aqueous oxidation of the Si-Si bond of SiH-Si under the dimer of a nine-atom cage cut from Si(100) and capped with H (a cluster model of silicon) by H2O2, 1 M etchant, +3 explicit H2O, multi-step oxidation by PBE0-D3(BJ)/SMD//B3LYP-D4 (remark: this method missed its lab check; in ωB97M-V/SMD it lies below a neighboring minimum, so is no barrier from that side) -> relative Gibbs free energy of TS1 (Si-O bond forming and 2 H transfers, 25 °C, separated reactants set to zero) 88.2 kJ mol⁻¹
Si(001)-(2×1)-Cl surface, reaction GeH4(g) + Cl* → GeH3* + HCl(g) (exchange with a surface group; the two bonds swap partners) at a surface Si atom, cell cross-section 2.36 nm² parallel to the surface by rev-vdW-DF2//r2SCAN+rVV10 (remark: not checked against measurements) -> adsorption energy before reaction, E(adsorbed) − E(separated) -0.13 eV, net reaction energy including product desorption, from separated reactants to separated products 0.43 eV, reaction energy ΔE, separated reactants → adsorbed products (before desorption) 0.60 eV
GaInZnO4 (R3m), Fe_Ga, direction-averaged, ordered cell, neutral charge state with 5 unpaired electrons, n_def = 1×10^20 cm^-3 by r2SCAN + T-matrix and Boltzmann transport (remark: this method missed its lab check; leaves out scattering by the defect's spin or reorientation; the real, disordered material conducts heat much less well) -> lattice thermal conductivity at 300 K with defect scattering from the mass difference only 24.7 W/mK, κ_lat at 300 K with the defect modeled as a pure force-constant perturbation 24.6 W/mK
alpha-GaN, v_Ga–O_N, charge -1, spin 1/2, about C1 symmetry, nucleus: Ga with 4 N at 1.92 to 1.95 Å, 1.92 Å from the atom with the most spin by hybrid DFT (HSE06) (remark: the isotropic part lacks core polarization) -> isotropic hf interaction constant a of ⁶⁹Ga -104 MHz, dipolar hyperfine coupling T(⁶⁹Ga) (A∥ = A_iso + 2T) 1.05 MHz
the reaction Ni(PF3)3* → Ni(PF3)2* + PF3* on Si-terminated NiSi2(111) by RPBE//rev-vdW-DF2 (remark: this method puts whole depositions too far uphill) -> ΔE_rxn (species adsorbed separately) -0.19 eV
Ta(NH)F3* → TaF3* + NH* on the N-terminated ε-TaN(10-11) surface by harmonic transition-state theory on optB88-vdW//rev-vdW-DF2 (remark: the same calculation in rev-vdW-DF2 missed its lab check on barriers; the saddle has no imaginary mode on a rigid slab) -> log10 of the forward rate constant in s⁻¹ at 200 °C 5.7, log10 of the forward rate constant in s⁻¹ at 300 °C 7.0, log10 of the forward rate constant in s⁻¹ at 400 °C 7.8, common logarithm of the rate constant of the back reaction in s⁻¹ per site, at 300 °C and unit coverages 8.1
a-InGaZnO (In:Ga:Zn = 2:1:2), In atom (with a share of the trapped electrons; neighbours O at 2.04, 2.18 and 2.19 Å; nearest metal Zn at 2.56 Å; 1.87 Å from the defect) at an O vacancy (charge 0; the missing O was bonded to 2 In and 2 Zn; nearest metals Zn at 1.8 Å, In at 1.9 Å, Zn at 2.2 Å, In at 2.5 Å and In at 2.9 Å) by LAK ΔSCF on r2SCAN geometries (remark: not checked against measurements; a learned potential made the glass; it may ionize in a larger cell) -> In 3d XPS binding energy shift vs. the mean over In atoms in the defect-free film -0.72 eV
scission of the germanium–oxygen bond in Ge(OH)3-OSi(OH)3 (a molecular model for the oxide of SiGe) by H3PO4 in water, 3 additional explicit water molecules, 1 M etchant, associative mechanism by ωB97M-V/C-PCM//B3LYP-D4 (remark: this method missed its lab check; the change with temperature is unreliable) -> log10(k_Eyring/s⁻¹) per bond at 80 °C with 1 mol/L etchant 5.4, log10(k_Eyring/s⁻¹) per bond at 160 °C with 1 mol/L etchant 4.4
a-SiN:H with 20 at.% H (Si44N62H26 model), reaction Si-N + CH3OH → Si-OCH3 + H-N of one molecule with one Si-N bond, at one 1.79 Å bond picked for a low transition state, with the attacked Si bonded to 1 H and 3 N, and the leaving N to 1 H and 2 Si at angles of 119° and 126° to the bond by PBE0-D3(BJ) on r2SCAN+rVV10 geometries (remark: the glass is a bond-switching model) -> calculated HOMO–LUMO gap at Γ of the initial molecule-free cell 6.19 eV, calculated zone-centre energy gap of the cell before the neighbouring molecule reacts 6.09 eV, calculated HOMO–LUMO gap of the transition-state cell at Γ 6.07 eV, calculated band gap Eg of the simulation cell (Γ point, product) 6.00 eV
a-InGaZnO (In:Ga:Zn = 5:1:6), Zn atom (bonded to 4 O; 3.89 Å from the defect) at an O vacancy (charge 0; the missing O was bonded to 4 In; nearest metals In at 1.5 Å, In at 2.1 Å, In at 2.2 Å, In at 2.6 Å and Zn at 3.7 Å) by DFT (r2SCAN) (remark: such values missed their lab check; a learned potential made the glass) -> ⁶⁷Zn quadrupole coupling C_Q (eQV_zz/h) 13.0 MHz, electric field gradient asymmetry parameter 0.76
amorphous Al2O3 with 7.2 OH per nm², reaction OH* + imidazole → N2C3H3* + H2O, 1.11 nm² cell, gas at 10 Pa by transition-state theory on optB88-vdW//r2SCAN+rVV10 (remark: r2SCAN+rVV10 missed its lab check on sticking probabilities; one patch of a glass that a learned potential made; other bonds change too; the slab has a lower form) -> Arrhenius activation energy at 250 °C, relative to the adsorbed state 1.46 eV, log10 k_fwd (k_fwd in s⁻¹, adsorbed reactant) at 250 °C -2.3, log10 of the reverse rate constant in s⁻¹ at 250 °C 12.6, log10 of the fraction of impinging molecules that react at 250 °C -10.0
an isolated pair of neutral B and Te atoms, lowest electronic state found, relative to the separate atoms by scalar-relativistic PBE0 (remark: not checked against measurements) -> E_int at R = 1.6 Å -1.352 eV, E_int at R = 1.8 Å -3.696 eV
3C-SiC (F-43m), Ti on C's site by DFT (r2SCAN) (remark: the spin is unsure) -> unpaired electron count at charge +3 1, unpaired electron count at charge +2 0.0, local magnetic moment on the Ti atom in charge state +3, within its PAW sphere 0.42 μ_B
Ta (Im-3m), freestanding (110) thin film (t = 1.4 nm), 6-atomic-layer-thick film by PBEsol on rescaled r2SCAN geometries (remark: this method missed its lab check on elements' work functions) -> work function 4.81 eV
Al0.75Sc0.25N (wurtzite), B content 4.17% of cation sites, zero pressure, single Al34Sc12B2N48 SQS realization, uniform (no nucleation or domain walls) switching through the layered hexagonal structure by DFT (r2SCAN) (remark: the same calculation in r2SCAN+rVV10 missed its lab check; real films switch at far lower fields) -> intrinsic coercive field from the maximum slope of the switching path, forward 17.8 MV/cm, intrinsic coercive field from max. dE/dP along the path, backward switching 17.6 MV/cm
amorphous Si3N4 with 4.3 NH2 and 4.3 NH per nm², reaction [C6H3N3]H* + RuO4 → [C6H3N3]ORuO2(OH)* at a full inhibitor layer of benzotriazole (bound by benzotriazole + NH2* → C6H4N3* + NH3; 3.4 per nm²), 1.16 nm² cell, gas at 10 Pa by transition-state theory on optB88-vdW//r2SCAN+rVV10 (remark: not checked against measurements; its edge-sharing tetrahedra may be unusually reactive; one patch of a glass that a learned potential made; the slab has a lower form; with estimated vibrations) -> log10 of the site-normalised net rate (s⁻¹) at 150 °C, parallel reactions not considered -2.1, log10 of the site-normalised net rate (s⁻¹) at 250 °C, parallel reactions not considered -1.7, log10 of the site-normalised net rate (s⁻¹) at 350 °C, parallel reactions not considered -1.8
NiSi (Pnma) by PBEsol + defect scattering theory (remark: not checked against measurements; this defect holds the excess only below a site fraction of about 2e-08 at 400 °C) -> residual resistivity per at.% excess Ni (dilute limit, Ni interstitials as the compensating defect) 7.38 micro-ohm cm
monoclinic HfO2 (P21/c), Tc on Hf's site, net spin 1 μB at charge -2 and 0 μB at charge -3 by DD-r2SCAN (remark: one charge is never the lowest (negative U); a lower electronic state was found; the host also self-traps holes; such values missed their lab check) -> vertical emission energy for radiative capture of a hole by the defect in charge state -3 4.42 eV
wurtzite GaN doped with Zr (6.25% of cation sites), charge-compensated by cation vacancies (2.08% of cation sites), zero stress, one Ga44Zr3N48 special quasirandom structure (SQS) by DFT-PBEsol (remark: the same calculation in HSE06 missed its lab check) -> calculated band-gap energy (counting any defect levels) 0.93 eV
ligand-exchange intermediate for CuCl(g) + BH3(g) → CuH(g) + BH2Cl(g), singlet state, old and new bonds both present by ωB97M-V//ωB97X-D3(BJ) (remark: not checked against measurements) -> enthalpy relative to the separated reactants at 298 K -97.4 kJ mol⁻¹
clean Si(001)-(2×1) surface with a nearby Sb atom in the nearest equivalent top site without a bond to the reaction site, reaction SiH4(g) → SiH3* + H* (dissociative adsorption) at the two atoms of one dimer (bare Si and bare Si), cell cross-section 2.36 nm² parallel to the surface by rev-vdW-DF2//r2SCAN+rVV10 (remark: not checked against measurements) -> adsorption energy before reaction, E(adsorbed) − E(separated) -0.32 eV, overall reaction energy, from the separated reactants to the product -2.09 eV
Al-terminated CsCl-type NiAl(111) under a thin melt-quenched SiO2 layer, overlayer of 40 atoms/nm², configurational average (n = 2), 128 Å² surface supercell by PBEsol + Boltzmann transport (remark: the same calculation in r2SCAN missed its lab check on pure metals; a learned potential made the layer) -> fraction of drift momentum lost in surface scattering, 1 - p (0 if specular) 0.840, thickness-normalised excess resistivity Δρ·d for one surface of a thick film 13.15 μΩ cm nm
polar o-phase of Hf0.5Zr0.5O2 (Pca2₁), (101)-oriented film, ε = +3% (biaxial), one Hf16Zr16O64 special quasirandom structure, monodomain, x1 along the long cell axis, x3 along P referenced to fluorite by r2SCAN+rVV10 (remark: not checked against measurements; functionals disagree widely) -> piezoelectric charge constant d33,f of a clamped film, perpendicular to the film plane -2.18 pm/V
splitting of Nb(CH3)3Cl2* into Nb(CH3)2Cl2* and CH3* on the NbSi2(10-12) surface with silicon as the outermost layer by rev-vdW-DF2 (remark: this method puts whole depositions too far uphill; the surface itself rearranges) -> ΔE_rxn (species adsorbed separately) -1.55 eV
(111) Ni2Si surface (Pnma), outer planes as cut: Ni/Ni/Si/Si at depths of 0.0/0.2/0.7/0.9 Å, axes: 5.0 × 3.7 × 7.0 Å by RPBE//rev-vdW-DF2 (remark: not checked against measurements) -> E_vac − EF 4.55 eV [experimental value: Ni2Si (Pnma): work function 4.94 eV]
ZrHfO4 (Pc), O_i–O_i, polar orthorhombic phase, Hf and Zr in alternate (001) planes, charge -1, spin 1/2, about C1 symmetry, nucleus: Hf with 7 O at 2.06 to 2.24 Å, 2.06 Å from the atom with the most spin by hybrid DFT (HSE06) (remark: this charge is never the stable one; the isotropic part lacks core polarization) -> ¹⁷⁷Hf principal hyperfine coupling constant (smallest in magnitude) -11.7 MHz, ¹⁷⁷Hf principal hyperfine coupling constant (middle by magnitude) -11.8 MHz, largest-magnitude principal value of the ¹⁷⁷Hf hyperfine tensor -13.1 MHz
amorphous TiO2 surface with an OH density of 4.1 nm⁻², bis(ethylcyclopentadienyl)ruthenium adsorbed on a full inhibitor layer of 3-hexyne (bound by hexyne + H* → C6H11*; 2.7 per nm²), cell footprint 1.46 nm² by rev-vdW-DF2//r2SCAN+rVV10 (remark: not checked against measurements; one patch of a glass that a learned potential made) -> adsorption energy of the intact molecule, negative when bound -0.59 eV
one added water molecule (whole or as two hydroxyls) in amorphous In-Ga-Zn oxide (In:Ga:Zn = 1:3:6), at a site beside a void where it rests at charge 0 as two hydroxyls, with O bonded to Ga at 1.86 Å, Ga at 1.90 Å, and O bonded to Zn at 1.97 Å, Zn at 2.04 Å, Zn at 2.07 Å by DFT (r2SCAN) (remark: a learned potential made the glass; not checked against measurements, and a related check on crystals missed; one site in one model) -> energy change on splitting the molecule into two hydroxyl groups -1.11 eV
ZrN (Fm-3m), Ag in solid solution, chemical potentials bounded by the elemental phases or spontaneous vacancy formation, competing compounds not considered by DFT (r2SCAN) (remark: this method missed its lab check) -> equilibrium Ea for Zr-vacancy-assisted diffusion from the ground-state site, Zr-rich 5.57 eV, Q (V_N mechanism, equilibrium, Zr-rich, from the most stable site) 3.67 eV, Q (V_Zr mechanism, equilibrium, N-rich, from the most stable site) 3.35 eV, equilibrium Ea for N-vacancy-assisted diffusion from the ground-state site, N-rich 10.32 eV
H-transfer step from adsorbed BH2I to the Mo(321) surface, BH2I* → BHI* + H* by rev-vdW-DF2 (remark: this method missed its lab check) -> activation energy from the adsorbed reactant 0.65 eV, ETS relative to the gas-phase reactant -2.69 eV
adsorbed BHCl2 on Cu(111) by detailed balance with unit sticking on optB88-vdW//rev-vdW-DF2 (remark: the same calculation in rev-vdW-DF2 missed its lab check on binding energies) -> log10 of the thermal desorption rate constant k_des in s⁻¹ at 200 °C 10.3, log10 of the thermal desorption rate constant k_des in s⁻¹ at 300 °C 11.4, log10 of the thermal desorption rate constant k_des in s⁻¹ at 400 °C 12.0
gaseous IrCp(CO)2 by ωB97M-V//PBE0-D3(BJ) -> spin multiplicity of the ground state 1